Calculated properties

## Ba3ScBi2O9 [P-3m1], neutral Ba vacancy (site 2 of 2), 30-atom cell, from the pure elements
MS-PBEl results
remark: doubtful: it includes the strain energy of another functional's geometry
E_f: 6.87 eV

## NiCu3(100) slab [I4/mmm, no. 139], 5.3-Å-thick slab
DFT-PBEsol results
WF: 4.86 eV

## Pd3PtTe6 [Cm, no. 8]
DFT-r2SCAN results
density of states within about 0.4 eV of the Fermi energy: 0.388 states/eV per atom

## MoCoGe4 [Pmc21], neutral Mo interstitial, 24-atom cell, from the pure elements
r2SCAN+rVV10 results
E_f: 3.30 eV

## Pd2ZnIn [P4/mmm], Cd substituting for In, 1 in 8
DFT-HSE06 results
density of states within about 0.4 eV of the Fermi energy: 0.309 states/eV per atom

## rocksalt NiO, H_O defect, on 1 of 16 sublattice sites
DFT-PBEsol results
remark: not the ground state; doubtful: the moment doesn't fit the electron count, so bands are partly filled on this k-mesh
density of states within about 0.4 eV of the Fermi energy: 0.720 states/eV per atom
spin polarisation in the vicinity of the Fermi level: 5.90 %
total magnetic moment per cell: 4.316 μ_B
maximum local spin moment: 1.346 μ_B

## Ba2PbPdO4 [I4/mmm, no. 139]
WC results
remark: doubtful: the cell and its end members may not have kept one structure
energy of mixing ΔE_mix (reference states: Ba3PdO4 and Pb3PdO4, both in space group I4/mmm): -81.31 meV/atom

## CaAgCu4 [F-43m], Hf substituting for Ca, 1 in 4
DFT-HSE06 results
density of states within about 0.4 eV of the Fermi energy: 0.376 states/eV per atom

## Pd6Zn2B(111) slab [Fm-3m, no. 225], 18.3-Å-thick slab
DFT-HSE06 results
density of states within about 0.2 eV of the Fermi energy: 0.162 states/eV per atom

## Hf4Zr3Ti [Pmn21], Nb substituting for Zr (site 1 of 2), 1 in 12
DFT-r2SCAN results
ΔE_sub: 0.52 eV

## Hf3SnSe8 [P2/m], neutral O interstitial, 24-atom cell, from the pure elements
HSE06+D3(BJ) results
remark: doubtful: it includes the strain energy of another functional's geometry
E_f: -1.72 eV

## Pt [I4/mmm], (110) surface, 7.1 Å film
SevenNet-l3i5 (machine-learned potential) results
surface energy σ: 1.19 J/m²
experiment: Pt (Fm-3m): mean surface energy = 2.28 J/m² (solid at melting point)